hafnium tin platinum selenide (HfSnPtSe<sub>6</sub>) in Cm by OFR2 (remark: doubtful) -> electron band mass 1.07 m0
Ni<sub>3</sub>Cu<sub>2</sub>Al intermetallic in P-3m1, (0001) surface, 12.3 Å thick film by DFT-HSE06 -> D(E) averaged from about 0.2 eV below to about 0.2 eV above E<sub>F</sub> 0.364 states/eV per atom
ScAgSn intermetallic in P-6m2, (11-20) surface, 11.7 Å thick film by vdW-DF (remark: doubtful: it includes the strain energy of another functional's geometry) -> surface energy σ 0.9 J/m²
indium aluminum antimonide (InAl<sub>5</sub>Sb<sub>6</sub>) in P3m1, neutral aluminum vacancy (V<sub>Al</sub>) (site 1 of 5), calculated in a cell of 48 atoms by DFT-r2SCAN -> largest atomic spin magnetic moment 0.251 Bohr magnetons
indium tin antimonide (InSnSb) in P3m1, gallium-for-tin substitution (Ga<sub>Sn</sub>), 11.1% Ga doping by r2SCAN-L -> D(E) averaged from about 0.4 eV below to about 0.4 eV above E<sub>F</sub> 0.418 states/eV per atom
ZrTi<sub>3</sub>Si<sub>4</sub>O<sub>16</sub> in C2 by MACE-MPA-0+D3(BJ) (machine-learned potential) -> transverse sound velocity v<sub>t</sub> of the polycrystalline aggregate 4.309 km/s, Debye temperature from elastic constants 685.6 K
Cs4KCuBi2 in R-3m by BEEF-vdW -> average volume per atom 50 Å³/atom
silver copper aluminum telluride (AgCuAl<sub>2</sub>Te<sub>4</sub>) in I-4, phosphorus-for-tellurium substitution (P<sub>Te</sub>), 1/16 substitution by DFT-HSE06 (remark: doubtful: the cell isn't fully relaxed) -> calculated width of the largest electronic gap close to E<sub>F</sub> 2.039 eV, calculated E<sub>gap</sub> (HOMO-LUMO) 0.000 eV
scandium indium nitride (Sc<sub>2</sub>InN<sub>3</sub>) in I4/mmm by LDA (VWN) (remark: doubtful) -> hole conductivity effective mass (directional harmonic mean) 0.362 m0
CaLaSi2 in Cmcm by BLYP -> D(E) averaged from about 0.2 eV below to about 0.2 eV above E<sub>F</sub> 0.555 states/eV per atom
gadolinium silver silicide (GdAgSi) in P-62m, yttrium-for-gadolinium substitution (Y<sub>Gd</sub>), 1/9 substitution by HSEsol -> D(E) averaged from about 0.4 eV below to about 0.4 eV above E<sub>F</sub> 0.137 states/eV per atom, DOS spin polarization near E<sub>F</sub> 5.34 %, total spin magnetic moment of the cell 56.43 Bohr magnetons, largest atomic spin magnetic moment 7.095 Bohr magnetons
h-LiMnBO<sub>3</sub>, palladium-for-lithium substitution (Pd<sub>Li</sub>), 1/6 substitution by DFT-PBEsol (remark: not the ground state) -> ΔE<sub>sub</sub> 4.6 eV
ErAg2In in Fm-3m by r2SCAN+SOC -> magnetization M 0.7 μB/atom
Pb3TeO4I2 in Amm2, (010) surface, 8.6 Å film by DFT-PBEsol -> calculated band gap 1.2 eV
potassium bismuth selenide (KBiSe<sub>2</sub>) in R3m, (11-20) surface, 8.4 Å thick film by DFT-HSE06 -> average nearest-neighbour interatomic distance 2.816 Å, extent of the slab's atomic coordinates along the surface normal 6.824 Å, minimum atomic pair distance r<sub>min</sub> 2.663 Å
Ba<sub>2</sub>LaAg<sub>6</sub> intermetallic in P6/mmm, (10-10) surface, 21.6 Å thick film by MACE-MPA-0 (machine-learned potential) -> surface energy σ 0.6 J/m²
manganese copper sulfide (MnCu<sub>4</sub>S<sub>5</sub>) in I-4 by MACE-MPA-0 (machine-learned potential) -> Voigt–Reuss–Hill shear modulus 20.55 GPa, Hill Young's modulus E<sub>H</sub> 56.20 GPa, single-crystal elastic constant C11 92.02 GPa, single-crystal elastic constant C12 56.47 GPa, single-crystal elastic constant C13 63.74 GPa, single-crystal elastic constant C33 84.21 GPa
In<sub>6</sub>P<sub>2</sub>AsSb<sub>3</sub> in Pmm2, cadmium-for-indium substitution (Cd<sub>In</sub>) (site 6 of 6), 1/12 substitution by DFT-r2SCAN -> cell parameter a 4.412 Å, cell parameter along the b axis 4.375 Å, lattice parameter c 19.02 Å, doped-site bond distance d<sub>avg</sub>, averaged over the 4 nearest neighbours 2.708 Å, relative change in mean atomic volume -0.395 %
LiRhSe2 in P-3m1, (10-10) surface, 16.3 Å film by AM05 -> work function φ 5.0 eV
Ir<sub>2</sub>Zn<sub>2</sub>Ga intermetallic in P4/mbm, aluminum-for-zinc substitution (Al<sub>Zn</sub>), 1/12 substitution by DFT-HSE06 -> D(E) averaged from about 0.4 eV below to about 0.4 eV above E<sub>F</sub> 0.214 states/eV per atom
Zr<sub>3</sub>Pd<sub>2</sub>Zn<sub>7</sub> intermetallic in C2/m, neutral zirconium vacancy (V<sub>Zr</sub>) (20-fold site), relative to the pure elements, supercell of 36 atoms by DFT-r2SCAN -> ΔE<sub>f</sub> 3.6 eV
Hf<sub>2</sub>Mo<sub>2</sub>C<sub>3</sub>Si in P3m1 by PET-OMat-S (machine-learned potential) -> Voigt–Reuss–Hill shear modulus 127.6 GPa, Hill Young's modulus E<sub>H</sub> 321.4 GPa, single-crystal elastic constant C11 366.0 GPa, single-crystal elastic constant C12 137.0 GPa, single-crystal elastic constant C13 159.5 GPa, single-crystal elastic constant C33 357.3 GPa
K<sub>4</sub>Au<sub>2</sub>PBi in Amm2 by DFT-r2SCAN -> average volume per atom 32 Å³/atom
Mn<sub>3</sub>TeO<sub>8</sub> in C2/m, neutral oxygen vacancy (V<sub>O</sub>) (site 1 of 3), calculated in a cell of 36 atoms by DFT-r2SCAN (remark: not the ground state) -> D(E) averaged from about 0.4 eV below to about 0.4 eV above E<sub>F</sub> 0.129 states/eV per atom, DOS spin polarization near E<sub>F</sub> 93.04 %, total spin magnetic moment of the cell 35 Bohr magnetons, largest atomic spin magnetic moment 3.701 Bohr magnetons